Computed values

SnPtO4, sheet by PBEsol -> electron affinity 5.15 eV
ordered PbSe$_{0.8}$Te$_{0.2}$ [Immm, #71], (010)-oriented surface, 9.3 Å thin film by LDA -> electron affinity 4.03 eV
LaBrI2, Se substituting for Br in a sheet, 1 in 8 by PBEsol+D3(BJ) -> electron affinity 5.70 eV
Pb$_2$GeBr$_6$ [P-31m, #162], 2D form, 4 monolayers by SG4 -> electron affinity 3.86 eV
SbAt$_3$ [R-3, #148], 2D form, 2 monolayers by v2-sregTM -> electron affinity 4.13 eV
In3Ga2As4Sb [Cm], (010) surface, 8.5 Å film by r2SCAN -> electron affinity 3.82 eV
SrCuBiSe3 [P21/m], (010) surface, 8.2 Å film by BEEF-vdW -> electron affinity 3.56 eV
MgCdHgS$_3$ [Imm2, #44], (010)-oriented surface, 4.1 Å thin film by HSE06 -> electron affinity 3.62 eV
Cs2AsF5 [I4mm], (100) surface, 16.5 Å film by r2SCAN -> electron affinity 1.26 eV
YInSnBr$_6$ [P312, #149], (11-20)-oriented surface, 14.8 Å thin film by r2SCAN -> electron affinity 3.08 eV
MgZn2S2Te [Imm2], (100) surface, 6.0 Å film by TASK -> electron affinity 2.43 eV
PbSnS2 [P-3m1], (10-10) surface, 4.7 Å film by HISS -> electron affinity 3.86 eV
CsPO$_2$H$_2$ [Pnma, #62], (010)-oriented surface, 9.9 Å thin film by HSE06 -> electron affinity 0.62 eV
HgZnS2 [Pmc21], (010) surface, 13.8 Å film by r²SCAN+D3(BJ)-ATM -> electron affinity 4.52 eV
Bi$_2$SSeI$_2$, 2D form by r²SCAN+D3(BJ) (remark: doubtful) -> electron affinity 4.41 eV
silicon monotelluride (SiTe) [C2, #5], 2D form, 3 monolayers by vdW-DF-cx -> electron affinity 3.82 eV
Tl2S2Te [Cmc21], (110) surface, 5.9 Å film by r2SCAN -> electron affinity 2.85 eV
KNa$_2$VO$_4$, (100) slab, around 14 Å in thickness, indices relative to the ordered structure's axes, outermost O exchanged for S by PBEsol -> electron affinity 4.30 eV
KSrSb [P6$_3$/mmc, #194], (11-20)-oriented surface, 11.5 Å thin film by r²SCAN+SOC -> electron affinity 2.34 eV
matlockite-type gadolinium oxide chloride, (100)-oriented surface, 5.8 Å thin film by r2SCAN -> electron affinity 2.02 eV
ordered GaTe$_{0.5}$S$_{0.5}$, 2D form by PBEsol -> electron affinity 4.18 eV
Mg$_2$Cd$_3$STe$_4$ [Imm2, #44], (100)-oriented surface, 4.5 Å thin film by r2SCAN -> electron affinity 3.13 eV
BaSr$_2$CaSb$_2$O [I4mm, #107], (100)-oriented surface, 4.9 Å thin film by r2SCAN -> electron affinity 1.52 eV
VNbO$_4$ [P2/c, #13], (001)-oriented surface, 5.0 Å thin film by v2-sregTM -> electron affinity 4.47 eV